| Crystal | Case | Method | Remark | Energy of the heaped or upright form less the flat-lying form [eV] |
|---|---|---|---|---|
| 6-atom Sb cluster on CH3-terminated Si(111), with one CH3 per top-layer Si atom | adsorbed without reacting with the surface | GGA-PBEsol | the same calculation in r2SCAN+rVV10 missed its lab check | -2.30 |
| a 4-atom Mn cluster on bare TiN(100) | unreacted with the surface | r2SCAN+rVV10 | this method missed its lab check | 0.57 |
| a 6-atom Ta cluster on bare α-Al2O3(0001) | unreacted with the surface | r2SCAN+rVV10 | this method missed its lab check; the flat form isn't level | 0.28 |
| 4-atom Al cluster on α-SiO2(101) (cristobalite) with a surface F density of 4.9 nm⁻² | adsorbed without reacting with the surface | GGA-PBEsol | the same calculation in r2SCAN+rVV10 missed its lab check; rests on an intact structure that is metastable against reacting with the surface | 0.03 |